DFT results

Q: What does r²SCAN give for NbYN2 [P63/mmc, hexagonal]?
A: The ρ_calc is 7.16 g cm⁻³, the energy above the convex hull of competing phases is 0 meV atom⁻¹ and the cohesion energy is 6.68 eV per atom.

Task: estimate the r2SCAN+rVV10 result for Pd2HfIn [Fm-3m].
Answer: ρ_calc 12.13 g cm⁻³, energy above the convex hull of competing phases -33 meV atom⁻¹, cohesion energy 5.30 eV per atom and N(EF) 0.54 per eV per atom

Q: What does r²SCAN give for PbZr3C2 [P63/mmc, hexagonal]?
A: The ρ_calc is 8.33 g cm⁻³, the energy above the convex hull of competing phases is -17 meV atom⁻¹, the cohesion energy is 6.75 eV per atom and the N(EF) is 0.28 per eV per atom.

Q: What does r²SCAN give for BaLiN [Pnma, orthorhombic]?
A: The ρ_calc is 4.72 g cm⁻³, the energy above the convex hull of competing phases is 25 meV atom⁻¹ and the cohesion energy is 3.32 eV per atom.

Q: What does r²SCAN give for Ag2CdGeS4 [Pna21]?
A: The ρ_calc is 4.76 g cm⁻³, the energy above the convex hull of competing phases is -14 meV atom⁻¹ and the cohesion energy is 3.26 eV per atom.
Measurements on it find a density of 4.827 g/cm³ (orthorhombic, Pna2_1, X-ray density).

Task: estimate the r2SCAN+rVV10 result for GaZnAgTe3 [P-4, tetragonal].
Answer: ρ_calc 5.88 g cm⁻³, energy above the convex hull of competing phases 16 meV atom⁻¹ and cohesion energy 2.93 eV per atom

Task: estimate the r²SCAN result for UFe2Si2 [I4/mmm] (no spin).
Answer: ρ_calc 9.52 g cm⁻³, cohesion energy 5.17 eV per atom and N(EF) 0.415 per eV per atom

Q: What does r2SCAN+rVV10 give for AgAl2AsSe2 [I-4m2]?
A: The ρ_calc is 4.59 g cm⁻³, the energy above the convex hull of competing phases is 36 meV atom⁻¹ and the cohesion energy is 3.84 eV per atom.

Task: estimate the r²SCAN result for RuMg3La [Pnma, orthorhombic].
Answer: ρ_calc 4.47 g cm⁻³, energy above the convex hull of competing phases 28 meV atom⁻¹, cohesion energy 3.23 eV per atom and N(EF) 0.64 per eV per atom

Q: What does r²SCAN give for Cr23C6-type Fe23B6 [Fm-3m, cubic]?
A: The ρ_calc is 7.39 g cm⁻³, the energy above the convex hull of competing phases is 33 meV atom⁻¹, the cohesion energy is 5.10 eV per atom and the N(EF) is 0.51 per eV per atom.
In experiments on it, the density is 7.38 g/cm³ (cubic).

Q: What does r²SCAN give for Zr15MnO32 [P1, triclinic]?
A: The ρ_calc is 5.99 g cm⁻³, the energy above the convex hull of competing phases is 44 meV atom⁻¹ and the cohesion energy is 7.33 eV per atom.

Task: estimate the r2SCAN+rVV10 result for Sn16Cd15NiAs24P8 [P1, triclinic].
Answer: ρ_calc 5.48 g cm⁻³, energy above the convex hull of competing phases 26 meV atom⁻¹, cohesion energy 3.01 eV per atom and N(EF) 0.00 per eV per atom

Task: estimate the r²SCAN result for Sn3In2ZnAu4 [P3m1, trigonal].
Answer: ρ_calc 10.55 g cm⁻³, energy above the convex hull of competing phases 23 meV atom⁻¹, cohesion energy 3.15 eV per atom and N(EF) 0.34 per eV per atom

Task: estimate the PBEsol result for Ti2HfC3 [Immm, orthorhombic].
Answer: ρ_calc 8.01 g cm⁻³, energy above the convex hull of competing phases 50 meV atom⁻¹ and N(EF) 0.15 per eV per atom

Task: estimate the r²SCAN result for face-centered cubic La.
Answer: ρ_calc 6.24 g cm⁻³, energy above the convex hull of competing phases 12 meV atom⁻¹, cohesion energy 3.92 eV per atom and N(EF) 1.97 per eV per atom
Measurements on La (Fm-3m) find a density of 6.15 g/cm³ (fcc, 293 K). Measurements on La (P63/mmc) find a cohesive energy of 103.1 kcal/mol (heat of vaporization at 0 K).

Task: estimate the r2SCAN+rVV10 result for stannite SnBeCu2Se4.
Answer: ρ_calc 5.58 g cm⁻³, energy above the convex hull of competing phases 31 meV atom⁻¹ and cohesion energy 3.77 eV per atom

Q: What does r²SCAN give for LaSnO [P4/nmm] (no spin)?
A: The ρ_calc is 6.46 g cm⁻³, the cohesion energy is 5.70 eV per atom and the N(EF) is 0.212 per eV per atom.

Task: estimate the LDA result for Ga3Hf2C4 [P63/mmc, hexagonal].
Answer: ρ_calc 9.66 g cm⁻³, energy above the convex hull of competing phases 291 meV atom⁻¹ and N(EF) 0.11 per eV per atom

Task: estimate the r2SCAN+rVV10 result for SnAg2BaS4 [I-42m, tetragonal].
Answer: ρ_calc 5.07 g cm⁻³, energy above the convex hull of competing phases 7 meV atom⁻¹ and cohesion energy 3.97 eV per atom
Experimentally, SnAg2BaS4 (orthorhombic, I222) has a density of 4.99 g/cm³ (single crystal, X-ray density).

Q: What does r²SCAN give for Zr42Ru14O14N [P1] (no spin)?
A: The ρ_calc is 7.69 g cm⁻³, the cohesion energy is 6.68 eV per atom and the N(EF) is 0.473 per eV per atom.

Q: What does r2SCAN+U give for CaVSi2O6 [C2/c]?
A: The ρ_calc is 3.57 g cm⁻³ and the energy above the convex hull of competing phases is -10 meV atom⁻¹.

Task: estimate the r²SCAN result for GeS2 [I-42d, tetragonal].
Answer: ρ_calc 3.12 g cm⁻³, energy above the convex hull of competing phases 7 meV atom⁻¹ and cohesion energy 3.64 eV per atom
As measured, GeS2 (phase not stated) has a density of 2.94 g/cm³ (287 K) and a cohesive energy of 3.63 eV per atom (heats of formation).

Task: estimate the r²SCAN result for Pt5GeP [P4/mmm].
Answer: ρ_calc 16.72 g cm⁻³, energy above the convex hull of competing phases 104 meV atom⁻¹, cohesion energy 5.40 eV per atom and N(EF) 0.39 per eV per atom

Q: What does HSE06 give for ErCuW2O8 [P-1]?
A: The ρ_calc is 7.84 g cm⁻³ and the energy above the convex hull of competing phases is 47 meV atom⁻¹.

Q: What does r²SCAN give for Sn8Cd3Be4OsP16 [I-4, tetragonal]?
A: The ρ_calc is 4.70 g cm⁻³, the energy above the convex hull of competing phases is 112 meV atom⁻¹, the cohesion energy is 3.50 eV per atom and the N(EF) is 0.13 per eV per atom.

Q: What does r²SCAN give for Co5Ti3 [Cmmm, orthorhombic] (spin polarization neglected)?
A: The ρ_calc is 7.63 g cm⁻³, the cohesion energy is 4.90 eV per atom and the N(EF) is 0.723 per eV per atom.

Q: What does r2SCAN+rVV10 give for Y3Pd [Pnma]?
A: The ρ_calc is 5.56 g cm⁻³, the energy above the convex hull of competing phases is -10 meV atom⁻¹, the cohesion energy is 4.84 eV per atom and the N(EF) is 0.92 per eV per atom.

Q: What does r²SCAN give for Sc2Pt4Al3 [Cmce]?
A: The ρ_calc is 10.62 g cm⁻³, the energy above the convex hull of competing phases is 31 meV atom⁻¹, the cohesion energy is 5.82 eV per atom and the N(EF) is 0.41 per eV per atom.

Task: estimate the r²SCAN result for Ti2Ga3Al [Cmmm].
Answer: ρ_calc 5.96 g cm⁻³, energy above the convex hull of competing phases 5 meV atom⁻¹, cohesion energy 4.05 eV per atom and N(EF) 0.36 per eV per atom

Q: What does r2SCAN+rVV10 give for NdSe2 [P21/c]?
A: The ρ_calc is 6.76 g cm⁻³ and the energy above the convex hull of competing phases is -3 meV atom⁻¹.

Q: What does r²SCAN give for Al8Ag [I4/mmm, tetragonal]?
A: The ρ_calc is 3.70 g cm⁻³, the energy above the convex hull of competing phases is 35 meV atom⁻¹, the cohesion energy is 3.49 eV per atom and the N(EF) is 0.32 per eV per atom.

Task: estimate the r²SCAN result for aluminate sodalite Al6Sr4O12Se.
Answer: ρ_calc 3.21 g cm⁻³, energy above the convex hull of competing phases 2 meV atom⁻¹ and cohesion energy 6.08 eV per atom